Simulation summary

Within transition-state theory on r2SCAN+rVV10 (no better than guessing on published processes), the initial uptake of MoO2Cl2 after the inhibitor (dimethylamino)trimethylsilane (100 Pa; a full layer wherever it stays) on bare Mo(110) versus amorphous Si2N2O with 1.7 NH2, 3.4 OH and 3.4 NH per nm² (precursor at 10 Pa) (remark: this method missed its lab check on sticking probabilities; first steps on ideal surfaces, not a film's selectivity; one patch of a glass that a learned potential made; the slab has a lower form; this approach missed its lab check on selectivity; uptake on Mo(110) may be too high) is found to have a base-10 logarithm of the uptake rate on Mo(110) relative to Si2N2O at 250 °C of 13.7, a base-10 logarithm of the uptake rate on Mo(110) relative to Si2N2O at 400 °C of 11.9 and a base-10 logarithm of the uptake rate on Mo(110) relative to Si2N2O at 550 °C of 10.7.